F-terminated m-HfO2(-111) (18.3 F nm⁻²), surface Hf atom (bonded to 4 F and 4 O; 2.2 Å below the adsorbate-free surface's top heavy atom; one of 2 alike) beside intact adsorbed acetone, 0.76 nm⁻² coverage
functional: r2SCAN ΔSCF on r2SCAN+rVV10 geometries
remark: its lab check passed, but had no case like this; the surface is metastable, as it has a lower form; its calibration, in a metal, may not carry over; a bond of the surface opens; less sure for a transition metal in a compound
Hf 4f7/2 core-level binding energy (CLBE, from the surface's pre-adsorption vacuum level, aligned to one measured peak): 24.72 eV

pristine InP (110) facet, Hf atom (bonded to 4 N, and to P of the surface) of intact adsorbed Hf(NMe2)4, 0.68 nm⁻² coverage
functional: HSE06 ΔSCF on r2SCAN+rVV10 geometries
remark: its lab check passed, but had no case like this; its calibration, in a metal, may not carry over; less sure for a transition metal in a compound
Hf 4f7/2 core-level binding energy (CLBE, from the surface's pre-adsorption vacuum level, aligned to one measured peak): 20.75 eV